Calculated properties

Task: estimate the r²SCAN result for orthorhombic GaPdTm (No. 62).
Answer: E_form -0.96 eV/atom

Q: What does r²SCAN give for monoclinic AgC2La2 (No. 15)?
A: The E_form is -0.30 eV/atom.

Task: estimate the r²SCAN result for monoclinic MgMn5Se6 (No. 12).
Answer: E_form -0.99 eV/atom

Task: estimate the r2SCAN+rVV10 result for trigonal BeTe (No. 164).
Answer: E_form -0.35 eV/atom

Task: estimate the r2SCAN+rVV10 result for PdTeSe (P3m1).
Answer: E_form -0.34 eV/atom

Q: What does r²SCAN give for orthorhombic AgBi2Pd8 (No. 71)?
A: The E_form is -0.18 eV/atom.

Task: estimate the r²SCAN result for rhombohedral CaY3 (No. 166).
Answer: E_form 0.09 eV/atom

Q: What does r²SCAN give for monoclinic Ag2F7Fr (No. 15)?
A: The E_form is -1.61 eV/atom.